Computed values

Al4NAs3 (No. 38), ε_biax = +1% in the (001) plane by GFN1-xTB (tight binding) (remark: doubtful: it relaxed to a cell whose proportions differ from the given one's by over 8%) -> atomic volume 18.3 Å^3/atom